DFT results

Task: estimate the r²SCAN result for polar orthorhombic (Pca21) ZrO2 with Ga on 6.25% of the cation sites and compensating vacancies on 1.56% of the O sites (clamped to the polar phase's (001) plane at -2% biaxial strain, in its own lowest orientation, one quasi-random Zr30Ga2O63 cell) (remark: not checked against measurements).
Answer: shortest edge of the pseudocubic cell 4.960 Å, middle edge of the pseudocubic cell 5.175 Å and longest edge of the pseudocubic cell 5.298 Å

Q: What does r²SCAN give for Ti substituting for Si at the Σ3 (112)[1-10] symmetric tilt grain boundary in fluorite CoSi2 (substituting for Si 1.3 Å from the boundary plane, one solute atom per 1.04 nm²) (remark: not checked against measurements)?
A: The segregation energy from a substitutional site in bulk CoSi2 (negative if bound) is -0.70 eV.

Task: estimate the r²SCAN result for fluorine incorporated on the oxygen sublattice adjacent to the silicon vacancy (F_{O}–V_{Si}) in sinoite (Si₂N₂O) (defect charge -2, C1 point symmetry).
Answer: bond length F-Si (at the defect) 1.579 Å and net spin moment 1 μB

Task: estimate the ωB97X-D3(BJ) result for the protolytic cleavage of a ligand from NbCl₅ by CH₃C(O)OH yielding Nb(CH₃C(O)O)Cl₄ and HCl in the gas phase.
Answer: Nb-Cl distance (reacting bond in the first reactant) 2.30 Å, Nb-Cl Mayer bond order (reacting bond in the first reactant) 1.13, Hirshfeld charge on the Nb in the first reactant 0.74 e, H-O distance (reacting bond in the second reactant) 0.97 Å and H-O Mayer bond order (reacting bond in the second reactant) 0.95

Q: What does DD-PBE0 on HSE06 geometries give for rhenium incorporated on the gallium sublattice (Re_{Ga}) in InGaZnO₄ [P2/m] (Ga and Zn ordered in rows, charge +1, spin 3/2, about C1 symmetry, nucleus: Zn with 4 O at 1.95 to 1.98 Å, 3.52 Å from the atom with the most spin) (remark: the isotropic part lacks core polarization)?
A: The isotropic ⁶⁷Zn hyperfine coupling a is 9.05 MHz and the axial ⁶⁷Zn hyperfine coupling b (A∥ = a + 2b) is 0.51 MHz.

Q: What does ωB97X-D3(BJ) give for the transition state of the gas-phase reaction Mo(N(CH3)2)4 + C6H5OH → Mo(OC6H5)(N(CH3)2)3 + HN(CH3)2 (singlet path; second reactant: a molecular model of a phenolic hydroxyl; surface modeled: an oxidised carbon mask, or a resist)?
A: The magnitude of the imaginary frequency is 822 cm-1 and the total Hirshfeld charge on the first reactant's atoms is 0.16 e.

Q: What does HSE give for calcium incorporated on the gallium sublattice adjacent to lithium in an interstitial position (Ca_{Ga}–Liᵢ) in GaN (most favourable atomic arrangement for each defect charge) (remark: not checked against measurements)?
A: The lowest principal value of the elastic dipole (positive if it expands the crystal) (charge 0) is 16.5 eV, the middle principal value of the elastic dipole (positive if it expands the crystal) (charge 0) is 20.5 eV and the highest principal value of the elastic dipole (positive if it expands the crystal) (charge 0) is 21.5 eV.

Q: What does r²SCAN-D4/SMD//B3LYP-D4 give for Ge–Ge bond cleavage by water in the Ge cluster model GeH₂(GeH₃)-GeH₃ in the aqueous phase (in neat water with 2 additional explicit waters, direct route without adduct formation) (remark: this method missed its lab check; ωB97M-V's barriers for Ge and SiGe are far above those from measured etch rates)?
A: The Gibbs energy barrier at 25 °C (largest rise from the reactants or any minimum reached first) is 168.1 kJ/mol and the log10 of the Eyring rate per bond in s⁻¹ (25 °C, in pure water) is -16.7.

Task: estimate the r²SCAN on HSE06 geometries result for phosphorus incorporated on the silicon sublattice adjacent to the oxygen vacancy (P_{Si}–V_{O}) in ZrSiO₄ [I4₁/amd] (charge state 0, total spin 1/2, point group approx. Cs).
Answer: net spin on all the O atoms 0.22 electrons, net spin on all the P atoms 0.10 electrons, net spin on all the Si atoms 0.01 electrons and net spin on all the Zr atoms 0.66 electrons

Task: estimate the HSE06 on r²SCAN geometries result for an O atom (bonded to 1 In and 2 Ga; 2.73 Å from the defect) at an O vacancy (charge +2; the missing O was bonded to 3 Ga; nearest metals Ga at 2.2 Å, Ga at 2.6 Å, Ga at 2.6 Å, Ga at 3.1 Å and Ga at 3.2 Å) in amorphous oxide of In and Ga in the atomic ratio 1:2 (remark: such values missed their lab check; a learned potential made the glass; includes a lasting rearrangement of the glass).
Answer: quadrupole coupling C_Q of ¹⁷O 4.17 MHz

Task: estimate the rev-vdW-DF2//r²SCAN+rVV10 result for SiH(NMe2)3 adsorbed on α-cristobalite SiO2(101) with 4.9 F per nm² (non-dissociative adsorption, θ = 0.61 nm⁻²) (remark: not checked against measurements).
Answer: adsorption energy (negative if bound) -0.51 eV

Q: What does GGA-PBEsol give for an ordered alloy with Ge on 1 of 16 W sites in W [Im-3m] (neutral W15Ge cell of symmetry Pm-3m, in tension along [100], other stresses relaxed) (remark: not checked against measurements; earlier instabilities weren't tested)?
A: The ideal tensile strength (first peak of the true stress) is 23.7 GPa, the engineering tensile strain at the peak stress is 12.5 % and the change in the ideal tensile strength from the pure host's is -20.4 %.

Task: estimate the r²SCAN result for an O vacancy near the interface of nitrided SiO2 on 4H-SiC(11-20) (4.6 Å into the amorphous SiO2 from interface 1, at a site bonded to 2 Si, Fermi level at the VBM of 4H-SiC, against O2 molecules) (remark: one site in one model; not checked against measurements).
Answer: formation energy (charge +2) 6.45 eV, formation energy (charge +1) 7.06 eV and formation energy (charge 0) 5.47 eV

Q: What does optB88-vdW//rev-vdW-DF2 give for the reaction Cu(dmap)2* → Cu(CH3N(CH3)CH2CH(CH2)O)(dmap)* + H* on Al-terminated θ-CuAl2(001) precovered with 16.4 H per nm² (1.83 nm² cell, dmap: 1-dimethylamino-2-propoxide) (remark: the same calculation in rev-vdW-DF2 missed its lab check on clean surfaces' barriers; the barrier may be far too high, as the path may not begin at the reactant's lowest pose; the surface itself rearranges; the layer rearranges into a higher form than its reference, and a lower one may exist; may include a further rebuilding of the surface)?
A: The energy of the transition state relative to the gas-phase reactant is -0.24 eV and the energy of the transition state less that on the clean surface, both relative to the gas is 2.93 eV.

Task: estimate the optB86b-vdW result for an antiparallel bilayer of MgCl2 on SnS2 in AbC BaC stacking (sites lettered from the bottom, anions in capitals, strained to a common lattice) (remark: not checked against measurements).
Answer: valence band maximum relative to the vacuum above -6.762 eV and conduction band minimum relative to the vacuum above -5.276 eV

Task: estimate the optB88-vdW//rev-vdW-DF2 result for the reaction tmeda* → CH3N(CH3)CH2CH2* + N(CH3)2* on Al-terminated Ni2Al3(10-11) (tmeda: tetramethylethylenediamine) (remark: not checked against measurements).
Answer: reaction energy (each species adsorbed separately) -2.02 eV

Q: What does r²SCAN+rVV10 give for 2H-WSe₂:F (P63/mmc, [F] = 3.2×10²⁰ cm⁻³, 1% of Se sites) (bulk layered crystal, periodic array of neutral dopants, at the undoped r2SCAN+rVV10 lattice, site symmetry m) (remark: not checked against measurements; another form is close in energy, and other methods may prefer it)?
A: The mean nearest-neighbor distance of F is 2.369 Å, the shortest nearest-neighbor distance of F is 2.167 Å, the longest nearest-neighbor distance of F is 2.772 Å, the displacement of F from the lattice site is 0.50 Å, the magnetic moment per dopant is 1 μB and the mean nearest-neighbor distance of the replaced atom in the undoped host is 2.533 Å.

Task: estimate the r²SCAN+rVV10 result for the ligand transfer O* + CCl4 → O-CCl3* + Cl*, which hands Cl to a top Ti atom (originally bonded to 5 O) on pristine (101) facet of anatase TiO₂ (surface area of 1.55 nm² per cell) (remark: the saddle may be that of another motion).
Answer: Bader charge of the reacting Ti atom at the transition state 2.32 e, Bader charge of the reacting O atom at the transition state -1.08 e, Bader charge of the reacting C atom at the transition state 0.49 e and Bader charge of the reacting Cl atom at the transition state -0.66 e

Q: What does r²SCAN give for an O atom (bonded to 4 In; 2.67 Å from the defect) at an O vacancy (charge +2; the missing O was bonded to 2 In and 2 Zn; nearest metals Zn at 2.1 Å, Zn at 2.3 Å, In at 2.4 Å, In at 2.4 Å and Zn at 2.8 Å) in amorphous oxide of In and Zn in the atomic ratio 1:2 (remark: not checked against measurements; a learned potential made the glass; includes a lasting rearrangement of the glass; without the cell's charged background, about 0.2 eV higher per unit of positive charge; with the core hole its sign may differ)?
A: The initial-state O 1s binding-energy shift (relative to its element's mean in the defect-free film) is 0.32 eV and the initial-state O 1s binding-energy shift (relative to the same atom without the defect) is 0.41 eV.

Q: What does BEEF-vdW on rescaled rev-vdW-DF2 geometries give for H at one Ti site 0.2 Å deep in the TiN(100) slab (vacancy formation included, H at the side of the vacancy) (remark: the same calculation in rev-vdW-DF2 missed its lab check on pure metals)?
A: The substitution energy (H taken from gaseous ½ H2, Ti returned to solid Ti) is 3.22 eV.

Q: What does optB88-vdW//rev-vdW-DF2 give for the reaction SiH₄* → SiH₃* + H* on Si-terminated NiSi₂(111) precovered with 7.8 CO per nm² (in-plane cell area 1.15 nm²) (remark: the same calculation in rev-vdW-DF2 missed its lab check on clean surfaces' barriers; the layer has a lower arrangement that the search missed; counts from the reactant's rearranged layer; the top may be too high, as its layer is in a higher form than the reactant's; the layer is metastable; only an estimate, as no saddle converged; it binds differently on the clean surface)?
A: The energy of the transition state less that on the clean surface, both relative to the gas is -0.35 eV.

Task: estimate the r²SCAN result for an O atom (bonded to 2 In and 1 Ga; 3.36 Å from the defect) at an O vacancy holding one H (charge +1; as H on metal; the missing O was bonded to 3 In; nearest metals In at 2.0 Å, In at 2.5 Å, In at 3.2 Å, In at 3.3 Å and Ga at 3.5 Å) in amorphous indium gallium zinc oxide with an atomic ratio of In:Ga:Zn = 3:2:1 (remark: such values missed their lab check; a learned potential made the glass).
Answer: quadrupole coupling C_Q of ¹⁷O 5.91 MHz and field-gradient asymmetry η 0.64

Task: estimate the LDA + Kubo-Greenwood on PBEsol geometries result for random substitution of copper by niobium in Cu [Fm3̄m] (N_defects/N_sites = 12.0/100, static ions, directional average).
Answer: residual resistivity 123 μΩ cm and residual resistivity per defect concentration 10 μΩ cm per % of sites

Task: estimate the HSE result for aluminum incorporated on the magnesium sublattice adjacent to the magnesium vacancy (Al_{Mg}–V_{Mg}) in MgO (most favourable atomic arrangement for each defect charge) (remark: not checked against measurements).
Answer: transition level above valence band (0/-1) 0.73 eV, pressure coefficient of the transition level's height above the valence band (0/-1) 3 meV/GPa and pressure coefficient of the transition level's depth below the conduction band (0/-1) 61 meV/GPa